compound	symmetry	experimental value	method	result
Cs2SrCdBiAs	Pbam	-	r2SCAN+rVV10	mass per unit volume 5.82 g/cm^3; atomisation energy per atom 2.44 eV per atom
ScAl7N8	#156	-	DFT-r2SCAN	mass per unit volume 3.31 g/cm^3; E_hull (compound itself excluded from the hull) 76 meV per atom; atomisation energy per atom 5.84 eV per atom
Sc2OS	#160	-	DFT-r2SCAN	mass per unit volume 4.01 g/cm^3; E_hull (compound itself excluded from the hull) 140 meV per atom; atomisation energy per atom 5.99 eV per atom
Y2Bi12O14(TeO3)4TeSe2	Fmm2	-	r2SCAN+rVV10	mass per unit volume 8.12 g/cm^3; E_hull (compound itself excluded from the hull) 12 meV per atom; atomisation energy per atom 4.31 eV per atom
HfSnCl6	#148	-	r2SCAN+rVV10	mass per unit volume 3.96 g/cm^3; E_hull (compound itself excluded from the hull) 13 meV per atom; atomisation energy per atom 4.04 eV per atom
Cu2HgSnTe3S	#8	-	r2SCAN+rVV10	mass per unit volume 6.53 g/cm^3; E_hull (compound itself excluded from the hull) 35 meV per atom; atomisation energy per atom 3.08 eV per atom; Fermi-level density of states 0.02 per eV per atom
Ba4Ru3O15	#36	-	DFT-r2SCAN	mass per unit volume 4.40 g/cm^3; E_hull (compound itself excluded from the hull) 75 meV per atom; atomisation energy per atom 4.88 eV per atom
MnCo3	#139	-	DFT-r2SCAN	mass per unit volume 8.36 g/cm^3; E_hull (compound itself excluded from the hull) 19 meV per atom; atomisation energy per atom 4.46 eV per atom; Fermi-level density of states 0.75 per eV per atom
Na4Tl4Al6Si6O24BrF	P2	-	DFT-r2SCAN	mass per unit volume 3.88 g/cm^3; E_hull (compound itself excluded from the hull) 17 meV per atom; atomisation energy per atom 5.64 eV per atom
CsRb3Ir4Ta4O24	Pmm2	-	DFT-r2SCAN	mass per unit volume 6.86 g/cm^3; E_hull (compound itself excluded from the hull) 19 meV per atom; atomisation energy per atom 5.56 eV per atom
Lu2Hf2O7	#12	Lu2Hf2O7 (defect-fluorite, Fm-3m): density = 9.95 g/cm³	DFT-r2SCAN	mass per unit volume 7.92 g/cm^3; E_hull (compound itself excluded from the hull) 129 meV per atom; atomisation energy per atom 7.47 eV per atom
YCu3O3	Im-3	-	r2SCAN+U	mass per unit volume 5.91 g/cm^3; E_hull (compound itself excluded from the hull) 62 meV per atom
monoclinic NiP2	#15	density = 4.62 g/cm³	DFT-r2SCAN	mass per unit volume 4.55 g/cm^3; E_hull (compound itself excluded from the hull) 20 meV per atom; atomisation energy per atom 4.22 eV per atom
Ca5MnCl12	C2/m	-	r2SCAN+U+rVV10	mass per unit volume 2.36 g/cm^3; E_hull (compound itself excluded from the hull) 33 meV per atom
K3Te4O12	#123	-	DFT-r2SCAN	mass per unit volume 5.29 g/cm^3; E_hull (compound itself excluded from the hull) 134 meV per atom; atomisation energy per atom 3.63 eV per atom; Fermi-level density of states 0.10 per eV per atom
CdZnGe2P4	#82	-	DFT-r2SCAN	mass per unit volume 4.38 g/cm^3; E_hull (compound itself excluded from the hull) 12 meV per atom; atomisation energy per atom 3.20 eV per atom